Task: estimate the r2SCAN meta-GGA result for Mg1 O6 Os1 Sr1 (No. 149).
Answer: d$_{NN}$(Os–O) 1.85 angstrom, d$_{NN}$(Mg–O) 2.05 angstrom and d$_{NN}$(Sr–O) 2.52 angstrom

Task: estimate the r²SCAN+rVV10 result for C$_{30}$H$_{20}$Cd$_{3}$N$_{14}$S$_{12}$ (No. 2).
Answer: d$_{NN}$(N–H) 1.04 angstrom, d$_{NN}$(C–H) 1.08 angstrom, d$_{NN}$(C–N) 1.17 angstrom, shortest C–C distance 1.37 angstrom, d$_{NN}$(C–S) 1.63 angstrom and d$_{NN}$(Cd–N) 2.24 angstrom

Task: estimate the r²SCAN+rVV10 result for AuTeCl8 (P-1).
Answer: shortest Cl–Cl distance 2.02 angstrom, d$_{NN}$(Au–Cl) 2.28 angstrom and d$_{NN}$(Te–Cl) 2.33 angstrom

Q: What does r2SCAN meta-GGA give for ScZr7 (Immm)?
A: The shortest Zr–Zr distance is 2.97 angstrom and the shortest Sc–Sc distance is 3.17 angstrom.

Task: estimate the r2SCAN meta-GGA result for B2 Ni3 Pt4 (No. 12).
Answer: d$_{NN}$(Ni–B) 1.98 angstrom and d$_{NN}$(Pt–B) 2.18 angstrom

Q: What does r2SCAN meta-GGA give for As4 Li4 Sr3 (No. 71)?
A: The shortest As–As distance is 2.50 angstrom, the d$_{NN}$(Li–As) is 2.70 angstrom, the d$_{NN}$(Sr–As) is 3.18 angstrom and the d$_{NN}$(Li–Sr) is 3.19 angstrom.

Q: What does r2SCAN meta-GGA give for Pd1 Sn1 Te1 (No. 61)?
A: The d$_{NN}$(Pd–Sn) is 2.67 angstrom and the d$_{NN}$(Pd–Te) is 2.71 angstrom.

Q: What does r2SCAN meta-GGA give for RuPdIn2 (P4/mmm)?
A: The d$_{NN}$(Ru–In) is 2.77 angstrom and the d$_{NN}$(Pd–In) is 2.83 angstrom.

Q: What does r²SCAN+rVV10 give for As2 Sb1 Y4 (No. 63)?
A: The d$_{NN}$(Y–As) is 2.78 angstrom and the d$_{NN}$(Y–Sb) is 3.04 angstrom.

Task: estimate the r2SCAN meta-GGA result for C2 Hf2 Ta1 (No. 15).
Answer: d$_{NN}$(Ta–C) 2.14 angstrom and d$_{NN}$(Hf–C) 2.27 angstrom

Task: estimate the r2SCAN meta-GGA result for Ir1 Ni1 Sc1 Ti1 (No. 216).
Answer: d$_{NN}$(Sc–Ir) 2.70 angstrom, d$_{NN}$(Sc–Ni) 2.70 angstrom and d$_{NN}$(Ti–Ni) 2.70 angstrom

Q: What does r2SCAN meta-GGA give for Mg3 Pd20 Si6 (No. 225)?
A: The d$_{NN}$(Pd–Si) is 2.39 angstrom and the d$_{NN}$(Mg–Pd) is 2.72 angstrom.

Task: estimate the r2SCAN meta-GGA result for C1 Fe2 Ge2 Y1 Zr1 (No. 8).
Answer: d$_{NN}$(Fe–C) 1.87 angstrom, d$_{NN}$(Fe–Ge) 2.40 angstrom, d$_{NN}$(Zr–C) 2.40 angstrom and d$_{NN}$(Y–C) 2.58 angstrom

Q: What does r²SCAN+rVV10 give for Ce2 Ra1 Te3 (No. 164)?
A: The d$_{NN}$(Ce–Te) is 3.21 angstrom and the d$_{NN}$(Ra–Te) is 3.53 angstrom.

Q: What does r²SCAN+U+rVV10 give for Ba2CuCl6 (P21/c)?
A: The d$_{NN}$(Cu–Cl) is 2.29 angstrom and the d$_{NN}$(Ba–Cl) is 3.10 angstrom.

Task: estimate the r2SCAN meta-GGA result for At3 Fe1 O9 (No. 173).
Answer: d$_{NN}$(At–O) 1.95 angstrom and d$_{NN}$(Fe–O) 2.00 angstrom